Zn2SrO3 (No. 71), Co_Zn | HSE | (0/+) thermodynamic transition level above the valence band edge 1.11 eV | (0/+) thermodynamic transition level below the conduction band edge 1.88 eV
LaZnPO (P4/nmm), (100) surface, ending in LaZnPO over LaZnPO, from the bulk band edges | r²SCAN | E_vac − E_CBM 3.03 eV